Computed values

crystal  symmetry  system  theory  longitudinal elastic constant cl (input to AMSET) [GPa]
InSb2S4I  C2/m  temperature: 300, carriers: holes, doping: 19  strained cells' stresses (r2SCAN+rVV10)  51
O27SnZn26  F-43m, cubic  temperature: 300, carriers: electrons, doping: 19  r2SCAN meta-GGA  194
titanium nitride fluoride  Pmmn, orthorhombic  temperature: 300, carriers: electrons, doping: 19  strained cells' stresses (r2SCAN+rVV10)  163
ZnInGaO4  C2/m  temperature: 300, carriers: electrons, doping: 19  r2SCAN meta-GGA  260
BLiSi  F-43m, cubic  temperature: 300, carriers: electrons, doping: 19  r2SCAN meta-GGA  312